WTaSe4 (P-6m2, hexagonal) by DFT (LDA) => theoretical band gap 0.00 eV
Pt2GeSi (P21/m, monoclinic) by PET-OMat-S (machine-learned potential) (remark: without LO-TO splitting) => top optical phonon 376 cm⁻¹
AgPbN (P63mc, hexagonal) by DFT-PBEsol => energy of formation 0.61 eV per atom
BaSr2Hf3O9 (P4/mmm, tetragonal) by AM05 => energy of formation -3.54 eV per atom
BaCaHf2O6 (Amm2) by DFT-PBEsol => mean electron mass 0.69 electron masses
Ba3WO6 (R-3), +1.6% biaxial strain in the (0001) plane, other dimensions held by BLYP => theoretical smallest direct gap 3.059 eV
MnBi2Te4, sheet by DFT-PBE => largest spin moment on one atom 4.218 μB
Ga4As3P (P-43m, cubic), using the In4As3P cell parameters by DFT-PBE => mean distance to the nearest neighbour 2.632 Å, mean distance from the Ga site to its 4 nearest neighbours 2.656 Å
Ga3AlP3Sb (Pmm2, orthorhombic) by DFT (LDA) (remark: doubtful) => mean electron mass 0.17 electron masses
zinc-blende GaAs (F-43m), -1% biaxial strain in the (110) plane by DFT-PBEsol => density 5.373 g/cm³, mean distance to the nearest neighbour 2.434 Å, shortest distance from Ga to its first shell of neighbours 2.434 Å, longest distance from Ga to its first shell of neighbours 2.445 Å, strain normal to the (110) plane 0.579 % [experiment: unstrained GaAs (zincblende, F-43m): density = 5.31 g/cm³ (300 K)]
B3SbN2As2 (P3m1, trigonal) by DFT (LDA) => density of states within about 0.2 eV of the Fermi level 0.156 states/eV per atom
CdGeN2 (P3m1), +3% biaxial strain in the (0001) plane by DFT (LDA) => volume 13.8 Å³ per atom
Cr6RuIrN2 (P4/mmm), +3% biaxial strain in the (001) plane, other dimensions held by DFT-PBE => density of states within about 0.2 eV of the Fermi level 1.391 states/eV per atom, energy relative to the unstrained cell 39.48 meV/atom, mean in-plane stress, positive in tension 17.80 GPa
Cd3Zn3S5Se (P3m1, trigonal) by PET-OMat-S (machine-learned potential) => energy of formation -0.69 eV per atom
Ti2CN (P4/mmm), at 6 GPa by DFT-PBEsol => lowest optical phonon at the zone centre (negative if imaginary) 304.2 cm⁻¹
cubic PbTiO3 (Pm-3m), started as Pm-3m by DFT-HSE06 => theoretical band gap 2.72 eV
PdNiPb (P4/nmm, tetragonal) by SevenNet-0 (machine-learned potential) => volume 17.6 Å³ per atom
MoSbI (P-6m2, hexagonal), using the MoAsI cell parameters by rev-vdW-DF2 => density of states within about 0.2 eV of the Fermi level 0.870 states/eV per atom
LaScO3 (lanthanum scandate) (C2/m, monoclinic) by MACE-MPA-0 (machine-learned potential) => bulk modulus 111 GPa
Nb3NiZn (I4mm, tetragonal), +1.6% uniaxial deformation along [100], cell otherwise fixed by DFT-PBE => mean distance to the nearest neighbour 2.736 Å, shortest distance from Ni to its first shell of neighbours 2.678 Å, longest distance from Ni to its first shell of neighbours 3.345 Å
CoNi2Mn (P2/m, monoclinic) by optB88-vdW => density of states within about 0.2 eV of the Fermi level 1.362 states/eV per atom, mean Fermi velocity 2.406 10⁵ m/s, spin polarisation near the Fermi level 3.31 %, largest spin moment on one atom 2.386 μB
rutile-type zirconium oxide, +1% (001) biaxial strain, out-of-plane dimension fixed by DFT-PBEsol => energy relative to the unstrained cell 3.004 meV/atom, mean in-plane stress, positive in tension 4.154 GPa
Ga5AlN6 (P31m), -1% uniaxial strain along [11-20] by DFT-PBE => mean electron mass 0.19 electron masses
Nb3MoCo12 (P4/mmm, tetragonal) by DFT (LDA) => density of states within about 0.4 eV of the Fermi level 1.040 states/eV per atom